crystal & symmetry & system & theory & remark & result \\
\hline
Hf(OiPr)4 adsorbed on Si0.5Ge0.5(100)-(2×1), with one H on each dimer atom & - & undissociated, 0.41 molecules/nm² & HSE06-D3//r2SCAN+rVV10 & not checked against measurements; one random arrangement of the alloy; counts from the monomer, though the vapour can be largely dimers; at best metastable, as a reacted form is lower in r2SCAN+rVV10 & adsorption energy (negative if bound) -0.97 eV \\
In2O3 in the amorphous state & - & O atom (bonded to 4 In; 3.20 Å from the defect) at interstitial H (charge -1; as a hydroxyl; nearest metals In at 2.6 Å, In at 2.7 Å, In at 2.8 Å, In at 2.8 Å and In at 2.9 Å) & r2SCAN & such values missed their lab check; a learned potential made the glass; metals trap two of the electrons, and in HSE06 such forms are almost never as stable as charge +1; includes a lasting rearrangement of the glass & quadrupole coupling C_Q of ¹⁷O 1.00 MHz; field-gradient asymmetry η 0.80 \\
amorphous multicomponent oxide with In, Ga and Zn cations in a mole ratio of 3:2:1 & - & Zn atom (bonded to 4 O and 1 H; to 4 O without the defect; 2.00 Å from the defect) at interstitial H (charge -1; as H on metal; nearest metals In at 1.8 Å, Ga at 2.0 Å, Zn at 2.0 Å, Ga at 2.8 Å and Ga at 3.1 Å) & LAK on r2SCAN geometries & such values missed their lab check; a learned potential made the glass; usually not the lowest form at this charge & quadrupole coupling C_Q of ⁶⁷Zn -13.3 MHz \\
Pca2₁ HfO2 with 6.25% Sc on cation sites, compensated by vacancies on 1.56% of O sites & - & biaxially strained (-2%) (111) film, single Hf30Sc2O63 SQS, coherent polarization reversal through the tetragonal structure & r2SCAN & the same calculation in r2SCAN+rVV10 missed its lab check; the tetragonal structure is no minimum here, so the path may pass by others; real films switch at far lower fields & intrinsic coercive field from the path's steepest slope (forward) 13.6 MV/cm; intrinsic coercive field from the path's steepest slope (backward) 11.6 MV/cm \\
vapor-phase conversion of PtCl2(CO) into PtCl4(CO) via Cl2 oxidative addition & - & - & PBE0-D3(BJ)//ωB97X-D3(BJ) & the same calculation in ωB97M-V missed its lab check on activation energies; spin-contaminated & activation enthalpy at 298 K (from separated reactants, singlet path) 21.9 kJ/mol \\
bare bixbyite Y2O3(111) & - & etch step *YBr + HBr(g) → *YBr-Br + H (on 1 O) (HBr splitting its H-Br bond; once the site has reacted with 1 HBr), 1.94 nm² cell & r2SCAN+rVV10 & - & highest occupied level of the slab (before the step, relative to vacuum) -5.81 eV; lowest unoccupied level of the slab (before the step, relative to vacuum) -2.29 eV; change in the cell's outward dipole (with the products adsorbed, from the surface before the step) -0.67 e Å \\
vapor-phase ligand metathesis of SiF2(CH2CH3)2 with Zn(C2H5)2 giving SiF(CH2CH3)3 and Zn(C2H5)F & - & - & transition-state theory with Eckart tunneling on ωB97M-V//ωB97X-D3(BJ) & not checked against measurements & log10 of the reaction probability per collision (100 °C, high-pressure limit) -22.2; log10 of the reaction probability per collision (200 °C, high-pressure limit) -19.0; log10 of the reaction probability per collision (300 °C, high-pressure limit) -16.9; log10 of the reaction probability per collision (400 °C, high-pressure limit) -15.5 \\
AlMo3 & Pm-3n & substitutional lanthanum impurity at the molybdenum site, chemical potentials bounded by the elemental phases or spontaneous vacancy formation, competing compounds not considered & optB86b-vdW on r2SCAN geometries & not checked against measurements & solution energy (Mo-rich, La from bulk La) 3.68 eV; solution energy (Al-rich, La from bulk La) 3.38 eV \\
tetragonal P42/nmc HfO2 with K substituting 6.25% of the cation sites and charge-compensating vacancies on 4.69% of the O sites & - & unstressed, disorder represented by a single Hf30K2O61 quasirandom cell & r2SCAN & not checked against measurements; the tetragonal cell is distorted, and is tetragonal only on average & calculated band gap (counting any defect levels) 4.88 eV \\
bare, unpassivated NiSi(010) (space group No. 62, Pnma setting, b shortest) & - & I atom (bonded to Si, and to Si of the surface) of intact adsorbed SiI4, coverage = 0.89/nm2 & r2SCAN ΔSCF on r2SCAN+rVV10 geometries & its lab check passed, but had no case like this; the thin slab distorts; the surface is metastable, as it has a lower form; partly dissociated, with a bond stretched by over 18%; at best metastable, as a reacted form is lower & core-level I 3d5/2 binding energy (from the Fermi level, calibrated to one measured line) 619.84 eV \\
gallium adatom on iron (100) & - & - & transition-state theory on RPBE & the same calculation in r2SCAN+rVV10 missed its lab check on barriers; the prefactor is assumed, and may be tenfold off & rate per path of exchange with a surface atom (25 °C) 33 s⁻¹; rate per path of exchange with a surface atom (100 °C) 5700 s⁻¹; rate per path of exchange with a surface atom (250 °C) 2e+06 s⁻¹; rate per path of exchange with a surface atom (400 °C) 5.2e+07 s⁻¹ \\
Σ3 (111)[1-10] symmetric tilt grain boundary of face-centred cubic gold & - & tensile test normal to the boundary, 0 K, zero in-plane strain, 12-site bicrystal, min. width 2.9 Å, GB separation 14 Å & PBEsol & not checked against measurements; too small to tell from the scatter between runs & change in the ideal tensile strength from the perfect crystal's (that being pulled the same way in its smallest cell) -5.9 % \\